Computed values

1. tetragonal Sn5La8Te in No. 82, neutral vacant tin site (VSn) (site 2 of 2), vs. pure elements, 28 atoms/cell: hybrid DFT (HSE06) (remark: doubtful: it includes the strain energy of another functional's geometry) energy of formation 3.26 eV
2. tetragonal Bi2RhCa in No. 129, magnesium replacing bismuth (MgBi) (8-fold site), sublattice concentration 1/16: rev-vdW-DF2 electronic density of states near the Fermi level (within about 0.4 eV) 0.588 states/eV per atom